First-principles data

Compound	Space group	Case	Method	Remark	Result	experiment
trigonal WTiMoS₆	#156	-	GFN1-xTB (tight binding)	doubtful: it relaxed to a cell whose proportions differ from the given one's by over 8%	C33 77.20 GPa; C44 7.10 GPa; Poisson's ratio νH in the Hill approximation 0.305	-
cubic LaAu (110)	#221	5.3 Å film	PBEsol	-	work function 2.80 eV	-
trigonal CdSiNSb (11-20)	#156	3.9 Å film	PBEsol	-	E_vac − E_CBM 3.31 eV	-
rhombohedral Al₂PAs (11-20)	#160	11.8 Å film	PBEsol	-	surface formation energy 0.88 J m⁻²	-
rhombohedral Pb₄SnSe₄Te (11-20)	#160	6.5 Å film	HSE06	-	E_vac − E_VBM 4.65 eV	-
cubic LiPtAl₂	#225	Al_Pt× defect, 32-atom cell	LDA	-	electronic DOS in a window of about ±0.4 eV centered on the Fermi energy 0.200 states/eV per atom	-
monoclinic Ge₂Si₃	#12	V_Si× defect (site 2 of 3), 30-atom cell, Si-rich	MACE-MPA-0 (machine-learned potential)	-	E_form 1.63 eV	-
rhombohedral BiSbSe₂Te	#160	sheet, 2 layers	revPBE+D3(BJ)	-	E_vac − E_VBM 5.13 eV	-
alpha-gallia (0001)	#167	6.7 Å film	PBE0@PBE	-	calculated direct band gap 5.747 eV	bulk Ga2O3 (α (corundum), R-3c): smallest direct gap 5.3 eV
trigonal titania (TiO₂)	#152	P_O defect, 1 in 18	PBE	-	net spin magnetisation per cell 1 Bohr magnetons; highest spin magnetic moment among all atomic sites 0.387 Bohr magnetons	-
rhombohedral RuNi	#166	-	r2SCAN	-	electronic DOS in a window of about ±0.4 eV centered on the Fermi energy 1.319 states/eV per atom	-
trigonal HfTa₂C₃	#164	Mn_Ta defect, 1 in 8	PBE	-	electronic DOS in a window of about ±0.4 eV centered on the Fermi energy 0.293 states/eV per atom	-
SnCdTe2	R-3m	(11-20) surface, 6.5 Å film	PBEsol	-	surface formation energy 0.44 J m⁻²	-
monoclinic ScInSi₂O₇	#5	V_Si× defect, 33-atom cell	PBEsol	-	average outward relaxation of the first-neighbor shell around the defect 0.361 Å; maximum displacement of a host atom from its unrelaxed position 1.302 Å	-
rhombohedral CdZnTe₂	#160	-	PBE	-	V/N 32.8 Å3/atom	-
monoclinic SnSi₄Ge₅	#8	V_Ge× defect (site 2 of 5), 30-atom cell	PBEsol	-	electronic DOS in a window of about ±0.4 eV centered on the Fermi energy 0.207 states/eV per atom	-